Within r2SCAN+rVV10, BaAgBi3 [Pmn21] is found to have an average Bader charge of Ba of 1.28 e, an average Bader charge of Ag of -0.28 e and an average Bader charge of Bi of -0.33 e.
Within r2SCAN meta-GGA, IrErSi [Pnma, orthorhombic] is found to have an average Bader charge of Er of 1.62 e, an average Bader charge of Ir of -1.76 e and an average Bader charge of Si of 0.14 e.
Na$_2$Sb$_4$O$_7$ [C2/c, monoclinic] was studied in r2SCAN meta-GGA, where its average Bader charge of Na equals 0.88 e, its average Bader charge of Sb equals 1.88 e and its average Bader charge of O equals -1.33 e.
YMgAu2Al2 [P-3m1] was studied in r2SCAN meta-GGA, where its average Bader charge of Y equals 1.76 e, its average Bader charge of Mg equals 1.61 e, its average Bader charge of Au equals -2.98 e and its average Bader charge of Al equals 1.29 e.
Within r2SCAN meta-GGA, SrZnS$_2$O$_8$ [R$\bar{3}$, rhombohedral] is found to have an average Bader charge of Sr of 1.73 e, an average Bader charge of Zn of 1.50 e, an average Bader charge of S of 4.07 e and an average Bader charge of O of -1.42 e.
RbSrVSe4 [P2_1/m] was studied in r2SCAN+rVV10, where its average Bader charge of Rb equals 0.83 e, its average Bader charge of Sr equals 1.53 e, its average Bader charge of V equals 1.42 e and its average Bader charge of Se equals -0.94 e.
Within r2SCAN meta-GGA, YRhF7 [P2_1/c] is found to have an average Bader charge of Y of 2.45 e, an average Bader charge of Rh of 2.09 e and an average Bader charge of F of -0.65 e.
Al$_4$Gd$_4$O$_{11}$ [P1, triclinic] was studied in r2SCAN meta-GGA, where its average Bader charge of Gd equals 2.07 e, its average Bader charge of Al equals 2.33 e and its average Bader charge of O equals -1.60 e.
ThTlSe$_2$Cl [P2$_1$/m, monoclinic] was studied in r2SCAN+rVV10, where its average Bader charge of Tl equals 0.65 e, its average Bader charge of Th equals 2.31 e, its average Bader charge of Se equals -1.13 e and its average Bader charge of Cl equals -0.70 e.
Within r2SCAN+rVV10, PdBaBr$_5$ [C2/c, monoclinic] is found to have an average Bader charge of Ba of 1.60 e, an average Bader charge of Pd of 0.61 e and an average Bader charge of Br of -0.44 e.
ordered Ti$_3$Ga$_{0.75}$Al$_{0.25}$ [P4/mmm, tetragonal] was studied in r2SCAN meta-GGA, where its average Bader charge of Ti equals 0.54 e, its average Bader charge of Ga equals -1.69 e and its average Bader charge of Al equals -1.36 e.
BaP$_3$ [C2/m, monoclinic] was studied in r2SCAN meta-GGA, where its average Bader charge of Ba equals 1.37 e and its average Bader charge of P equals -0.46 e.
Within r2SCAN meta-GGA, CaYCuS3 [Pnma] is found to have an average Bader charge of Ca of 1.55 e, an average Bader charge of Y of 1.99 e, an average Bader charge of Cu of 0.38 e and an average Bader charge of S of -1.31 e.
ReK$_2$I$_2$Br$_4$ [C2/m, monoclinic] was studied in r2SCAN+rVV10, where its average Bader charge of K equals 0.86 e, its average Bader charge of Re equals 1.33 e, its average Bader charge of I equals -0.43 e and its average Bader charge of Br equals -0.55 e.
Within r2SCAN+rVV10, C2H9AgN2O2 [P21/c] is found to have an average Bader charge of Ag of 0.49 e, an average Bader charge of C of 0.82 e, an average Bader charge of O of -1.29 e, an average Bader charge of N of -1.19 e and an average Bader charge of H of 0.32 e.
Ca3(BH4)3(BO3) [Cmc21] was studied in r2SCAN meta-GGA, where its average Bader charge of Ca equals 1.63 e, its average Bader charge of H equals -0.66 e, its average Bader charge of B equals 1.95 e and its average Bader charge of O equals -1.60 e.